Calculated properties

monoclinic AlNbO4 (C2/m), (100) surface, 17.4 Å film by HSE06@PBE → electron affinity 3.72 eV
TiAsCl (P3m1), sheet, 3 layers by PBE+D3(BJ) (remark: doubtful) → electron affinity 4.47 eV